formula, symmetry, case, theory, remark, formation energy [eV/atom], experiment
Ti2MoCN2, I4/mmm, -, LDA, -, -1.40, -
RuWN, No. 129, -, PBEsol, -, -0.15, -
Hf2Cd, No. 139, -, LDA, -, -0.13, -
Ta2HfC3, No. 139, -, PBE, -, -0.78, -
Hf3NbC4, Pm-3m, -, PET-OMAD-S (machine-learned potential), -, -0.94, -
Nowotny–Juza LiCdN, -, -, LDA, -, -0.17, -
CsK3F4, Pm-3m, -, r2SCAN, doubtful: it includes the strain energy of another functional's geometry, -2.85, -
BeZnS2, P3m1, -, LDA, -, -1.01, -
ε-TiH2, I4/mmm, -, PBEsol, -, -0.60, formation enthalpy -0.4985 eV/atom (298.15 K)
TaNbB2, P-6m2, -, PET-MAD-S 1.6 (machine-learned potential), -, -0.16, -
AgCuAl, P3m1, -, PET-OMat-S (machine-learned potential), -, -0.02, -
lithium calcium germanate, No. 121, -, PBE, -, -2.25, -
ZrTiN2, No. 166, -, vdW-DF-cx, doubtful: it includes the strain energy of another functional's geometry, -2.17, -
Sc2InN3, No. 164, -, PBEsol, -, -1.33, -
CuRu3Al2, No. 164, -, r2SCAN, -, -0.31, -
TiWIrCu, No. 99, -, PET-OMAD-S (machine-learned potential), -, -0.16, -
GaAl2P2As, P3m1, -, PBEsol, -, -0.48, -
tetragonal thallium indium diselenide, -, -, SCAN, doubtful: it includes the strain energy of another functional's geometry, -0.60, -
B4PAsSb2, No. 121, -, PET-OMat-S+D3(BJ) (machine-learned potential), -, 0.16, -
MgAu2, No. 227, -, MACE-MPA-0 (machine-learned potential), -, -0.29, -
WRuSi, No. 216, -, PBEsol, -, -0.17, -
LaPd2Ga2, No. 139, -, PBEsol, -, -0.80, -
NbRu2Al, No. 123, -, SevenNet-0 (machine-learned potential), -, -0.61, -
HgMgS2, R3m, -, PBEsol, -, -0.79, -
YZnPb, No. 216, -, LDA, -, -0.34, -
Na4Mg3ZnAs4, No. 121, -, PBEsol, -, -0.57, -
YHg, Pm-3m, -, PBEsol, -, -0.62, -
zinc(II) selenide, No. 194, -, TPSS, doubtful: it includes the strain energy of another functional's geometry, -0.43, ZnSe (F-43m): formation enthalpy -163 kJ/mol (298 K)
Si5Sn, No. 155, -, PBE+rVV10L, doubtful: it includes the strain energy of another functional's geometry, 0.41, -
TiNb2N3, No. 187, -, PBEsol, -, -1.42, -
CoRuAl2, No. 123, 2 + 2 superlattice, LDA, -, -0.65, -
titanium orthosilicate, No. 119, -, r2SCAN, -, -3.13, -